Calculated properties

crystal  space group  case  method  result
wurtzite AlN  P6_3mc  substitutional Si on the Al site complexed with a vacant N site, charge +1, spin 1/2, about Cs symmetry, nucleus: Al with 3 N at 1.88 to 1.90 Å, 3.19 Å from the atom with the most spin, mean of 2 alike  PBEsol on HSE06 geometries  ²⁷Al nuclear quadrupole coupling constant (NQCC) 10.4 MHz; spin density integrated over the atom's Voronoi cell 0.112 electrons
zinc-blende GaAs  F-43m  B on Ga's site next to O on As's site, charge -1, Cs symmetry, atom: the defect's O, with 1 B and 1 Ga as neighbours  r²SCAN  highest single-atom vibrational wavenumber with all other atoms frozen 880 cm⁻¹; second-highest vibrational wavenumber from the single-atom partial Hessian (all other atoms frozen) 305 cm⁻¹; lowest principal Einstein frequency of the atom with the rest of the lattice held fixed 245 cm⁻¹